Calculated properties

With r2SCANh, we obtain for Pb3ZrHf2O9 (space group Amm2) a calculated band gap of 3.74 eV.

With SevenNet-0+D3(BJ) (machine-learned potential), we obtain for Pb2In2O5 (space group Ima2) an incompressibility of 74 GPa.

Calculations on rock-salt SnTe (space group Fm-3m) (+1% biaxial strain in the (001) plane) with GGA-PBEsol (remark: without LO-TO splitting) yield a highest Γ-point phonon frequency of 31 cm-1. Experimentally, unstrained SnTe (rock salt, Fm-3m) has a zone-centre TO phonon of 3.2 meV, or 25.8 cm⁻¹ (4 K).

With MACE-MPA-0 (machine-learned potential), we obtain for Hf2VN3 (space group P-3m1) a formation energy from the elements of -1.54 eV atom⁻¹.

Calculations on CdAl (space group R-3m) with GGA-PBE yield a formation energy from the elements of 0.12 eV atom⁻¹.

With GGA-PBE, we obtain for Li2Ba2PAs (space group Pmm2) a lowest optical-branch frequency at the BZ center (negative for an imaginary mode) of 57.83 cm-1.

With r2SCAN+rVV10, we obtain for SnSiO4 (space group Cmmm) ((010) plane strained biaxially by +2%) a calculated E_g (direct) of 2.079 eV.

With DFT-LDA, we obtain for CaPbH4 (space group P-6m2) a V/N of 10.9 Å³/atom.

Calculations on HfZrO3Te (space group Pmm2) with GGA-PBEsol (remark: doubtful) yield an electron effective mass of 0.57 m₀.

Calculations on Sn2S2SeTe (space group P3m1) (at the lattice parameters of Mo2S2SeTe) with GGA-PBE (remark: doubtful) yield an average DOS within approximately ±0.4 eV of the Fermi level of 0.477 states/eV per atom.

With GGA-PBEsol, we obtain for Cd2ZnS3 (space group P3m1) (remark: doubtful) a mean clamped-ion dielectric constant of 6.364 and a directionally averaged long-wavelength refractive index of 2.523.

With MEAM (force field), we obtain for B2 FeAl ((110) plane strained biaxially by +2%) an E_strain of 6.485 meV per atom and an average in-plane stress (σ_xx + σ_yy)/2 (tensile > 0) of 3.975 GPa.